- MnPtNi6 (P4/mmm): DFT (PBEsol) calculated density 11.12 g/cm³, average distance from each atom to its closest neighbor 2.486 angstrom, unit-cell parameter a 3.552 angstrom, c 7.124 angstrom, average nearest-neighbor distance at the 12-coordinate Mn site 2.489 angstrom